Calculated properties

Task: estimate the r2SCAN with spin–orbit coupling result for KYZnSe3 (Cmcm).
Answer: valence-band spin splitting 0.00 meV, VB spin-splitting coefficient α 0.00 eV Å, conduction-band spin splitting Δ$_c$ 0.00 meV and spin-splitting strength α in the conduction band 0.00 eV Å

Q: What does r2SCAN with spin–orbit coupling give for tetragonal ordered KI$_{0.2}$Br$_{0.8}$ (I4/mmm, No. 139)?
A: The valence-band spin splitting is 0.00 meV, the VB spin-splitting coefficient α is 0.00 eV Å, the conduction-band spin splitting Δ$_c$ is 0.00 meV and the spin-splitting strength α in the conduction band is 0.00 eV Å.

Q: What does r2SCAN with spin–orbit coupling give for monoclinic C$_9$H$_{13}$NO$_6$S (P2$_1$, No. 4)?
A: The valence-band spin splitting is 0.00 meV and the conduction-band spin splitting Δ$_c$ is 0.00 meV.

Task: estimate the r2SCAN with spin–orbit coupling result for monoclinic ordered Rb$_{0.5}$K$_{1.5}$InBr$_3$ (C2/m, No. 12).
Answer: valence-band spin splitting 0.00 meV, VB spin-splitting coefficient α 0.00 eV Å, conduction-band spin splitting Δ$_c$ 0.00 meV and spin-splitting strength α in the conduction band 0.00 eV Å

Q: What does r2SCAN with spin–orbit coupling give for triclinic C$_{12}$H$_{16}$Cl$_4$N$_2$O$_6$Pt (P$\bar{1}$, No. 2)?
A: The valence-band spin splitting is 0.00 meV, the VB spin-splitting coefficient α is 0.00 eV Å, the conduction-band spin splitting Δ$_c$ is 0.00 meV and the spin-splitting strength α in the conduction band is 0.00 eV Å.

Q: What does r2SCAN with spin–orbit coupling give for monoclinic C$_{12}$H$_{16}$N$_2$O$_4$Se (C2, No. 5)?
A: The valence-band spin splitting is 0.00 meV and the conduction-band spin splitting Δ$_c$ is 0.00 meV.

Task: estimate the r2SCAN with spin–orbit coupling result for orthorhombic CsInO$_2$ (Pna2$_1$, No. 33).
Answer: valence-band spin splitting 7 meV and conduction-band spin splitting Δ$_c$ 0.00 meV

Task: estimate the r2SCAN with spin–orbit coupling result for rhombohedral Fr$_3$NbTeS$_3$ (R3m, No. 160).
Answer: valence-band spin splitting 120 meV, VB spin-splitting coefficient α 0.41 eV Å, conduction-band spin splitting Δ$_c$ 2 meV and spin-splitting strength α in the conduction band 0.07 eV Å

Q: What does r2SCAN with spin–orbit coupling give for orthorhombic lanthanum yttrium oxide?
A: The valence-band spin splitting is 0.00 meV, the VB spin-splitting coefficient α is 0.00 eV Å, the conduction-band spin splitting Δ$_c$ is 0.00 meV and the spin-splitting strength α in the conduction band is 0.00 eV Å.

Task: estimate the r2SCAN with spin–orbit coupling result for Cs3Mg2PaS6 (C2/m).
Answer: valence-band spin splitting 0.00 meV, VB spin-splitting coefficient α 0.00 eV Å, conduction-band spin splitting Δ$_c$ 0.00 meV and spin-splitting strength α in the conduction band 0.00 eV Å

Task: estimate the r2SCAN with spin–orbit coupling result for AcSbOS2 (P4/nmm).
Answer: valence-band spin splitting 0.00 meV, VB spin-splitting coefficient α 0.00 eV Å, conduction-band spin splitting Δ$_c$ 0.00 meV and spin-splitting strength α in the conduction band 0.00 eV Å

Task: estimate the r2SCAN with spin–orbit coupling result for rhombohedral Sn$_3$W(PO$_4$)$_6$ (R3, No. 146).
Answer: valence-band spin splitting 7 meV, spin-orbit split-off energy of the conduction band 0.48 eV, conduction-band spin splitting Δ$_c$ 10 meV and spin-splitting strength α in the conduction band 0.09 eV Å

Task: estimate the r2SCAN with spin–orbit coupling result for Y2SeS2 (Immm).
Answer: valence-band spin splitting 0.00 meV, VB spin-splitting coefficient α 0.00 eV Å, conduction-band spin splitting Δ$_c$ 0.00 meV and spin-splitting strength α in the conduction band 0.00 eV Å

Task: estimate the r2SCAN with spin–orbit coupling result for trigonal KPbSbBr$_6$ (P$\bar{3}$1c, No. 163).
Answer: valence-band spin splitting 0.00 meV, VB spin-splitting coefficient α 0.00 eV Å, conduction-band spin splitting Δ$_c$ 0.00 meV and spin-splitting strength α in the conduction band 0.00 eV Å

Task: estimate the r2SCAN with spin–orbit coupling result for Ag2S2O7 (P-1).
Answer: valence-band spin splitting 0.00 meV, VB spin-splitting coefficient α 0.00 eV Å, conduction-band spin splitting Δ$_c$ 0.00 meV and spin-splitting strength α in the conduction band 0.00 eV Å

Q: What does r2SCAN with spin–orbit coupling give for triclinic potassium tetraborate (P$\bar{1}$, No. 2)?
A: The valence-band spin splitting is 0.00 meV, the VB spin-splitting coefficient α is 0.00 eV Å, the conduction-band spin splitting Δ$_c$ is 0.00 meV and the spin-splitting strength α in the conduction band is 0.00 eV Å.

Q: What does r2SCAN with spin–orbit coupling give for rhombohedral ordered Sr$_{0.5}$Ca$_{0.5}$AgBr$_3$ (R3, No. 146)?
A: The valence-band spin splitting is 7 meV and the conduction-band spin splitting Δ$_c$ is 0.00 meV.

Q: What does r2SCAN with spin–orbit coupling give for orthorhombic CsK$_2$MgF$_5$ (Immm, No. 71)?
A: The valence-band spin splitting is 0.00 meV, the VB spin-splitting coefficient α is 0.00 eV Å, the conduction-band spin splitting Δ$_c$ is 0.00 meV and the spin-splitting strength α in the conduction band is 0.00 eV Å.

Task: estimate the r2SCAN with spin–orbit coupling result for monoclinic K$_2$GaF$_5$ (C2/m, No. 12).
Answer: valence-band spin splitting 0.00 meV, VB spin-splitting coefficient α 0.00 eV Å, conduction-band spin splitting Δ$_c$ 0.00 meV and spin-splitting strength α in the conduction band 0.00 eV Å

Q: What does r2SCAN with spin–orbit coupling give for trigonal ThSnI$_6$ (P$\bar{3}$1c, No. 163)?
A: The valence-band spin splitting is 0.00 meV, the VB spin-splitting coefficient α is 0.00 eV Å, the conduction-band spin splitting Δ$_c$ is 0.00 meV and the spin-splitting strength α in the conduction band is 0.00 eV Å.

Q: What does r2SCAN with spin–orbit coupling give for Na4CoIr3S8 (R-3m)?
A: The valence-band spin splitting is 0.00 meV, the VB spin-splitting coefficient α is 0.00 eV Å, the conduction-band spin splitting Δ$_c$ is 0.00 meV and the spin-splitting strength α in the conduction band is 0.00 eV Å.

Task: estimate the r2SCAN with spin–orbit coupling result for orthorhombic K$_2$TlBr$_3$ (Immm, No. 71).
Answer: valence-band spin splitting 0.00 meV, VB spin-splitting coefficient α 0.00 eV Å, conduction-band spin splitting Δ$_c$ 0.00 meV and spin-splitting strength α in the conduction band 0.00 eV Å

Q: What does r2SCAN with spin–orbit coupling give for orthorhombic lutetium molybdate?
A: The valence-band spin splitting is 0.00 meV, the VB spin-splitting coefficient α is 0.00 eV Å, the conduction-band spin splitting Δ$_c$ is 0.00 meV and the spin-splitting strength α in the conduction band is 0.00 eV Å.

Q: What does r2SCAN with spin–orbit coupling give for monoclinic Hg$_3$O$_2$Cl$_2$ (P2$_1$/c, No. 14)?
A: The valence-band spin splitting is 0.00 meV, the VB spin-splitting coefficient α is 0.00 eV Å, the conduction-band spin splitting Δ$_c$ is 0.00 meV and the spin-splitting strength α in the conduction band is 0.00 eV Å.